Calculated properties

scheelite holmium vanadate
functional: r2SCAN, of the electrons alone, at long wavelengths
real part of the refractive index: 2.158
linear birefringence: 0.101

Li3In3Mo2O12 (#146)
functional: r2SCAN, of the electrons alone, at long wavelengths
real part of the refractive index: 2.250
linear birefringence: 0.033

Na5CuOTe2 (#99)
functional: r2SCAN, of the electrons alone, at long wavelengths
real part of the refractive index: 1.943
linear birefringence: 0.111

pyrargyrite (silver orthothioantimonite)
functional: r2SCAN, of the electrons alone, at long wavelengths
real part of the refractive index: 2.813
linear birefringence: 0.191
experimental value: refractive index 3.1 (pyrargyrite, at 589 nm), size of the birefringence 0.203 (pyrargyrite, at 589 nm)

Zn(SeCN)2 (P212121)
functional: r2SCAN, of the electrons alone, at long wavelengths
real part of the refractive index: 1.782
linear birefringence: 0.286

tungsten(V) oxytribromide (#12)
functional: r2SCAN, of the electrons alone, at long wavelengths
real part of the refractive index: 2.341
linear birefringence: 0.690

LuYCu2S4 (#156)
functional: r2SCAN, of the electrons alone, at long wavelengths
real part of the refractive index: 2.771
linear birefringence: 0.020

Dy3CuGeSe7 (P63)
functional: r2SCAN, of the electrons alone, at long wavelengths
real part of the refractive index: 2.910
linear birefringence: 0.030

cesium fluoroborate (#85)
functional: r2SCAN, of the electrons alone, at long wavelengths
real part of the refractive index: 1.399
linear birefringence: 0.004
experimental value: CsBF4 (orthorhombic, Pnma): refractive index 1.35 (at 589.6 nm)

K2NiF4-type rubidium tetrafluorozincate (#139)
functional: r2SCAN, of the electrons alone, at long wavelengths
real part of the refractive index: 1.484
linear birefringence: 0.009

Cu2AsPS2 (#20)
functional: r2SCAN, of the electrons alone
real part of the refractive index: 3.693
linear birefringence: 0.149

HfTiO4 (Pnc2)
functional: r2SCAN, of the electrons alone, at long wavelengths
real part of the refractive index: 2.296
linear birefringence: 0.158
experimental value: HfTiO4 (orthorhombic, Pbcn): refractive index 2.2 (film, at 550 nm, annealed, XPS Hf:Ti 0.38:0.62)

Sc2Se3 (R-3)
functional: r2SCAN, of the electrons alone, at long wavelengths
real part of the refractive index: 2.883
linear birefringence: 0.111

NbP5O15 (#5)
functional: r2SCAN, of the electrons alone, at long wavelengths
real part of the refractive index: 1.658
linear birefringence: 0.054

thallium hexafluorogermanate (#146)
functional: r2SCAN, of the electrons alone, at long wavelengths
real part of the refractive index: 1.583
linear birefringence: 0.018

sodium tantalum oxide (#161)
functional: r2SCAN, of the electrons alone, at long wavelengths
real part of the refractive index: 2.146
linear birefringence: 0.005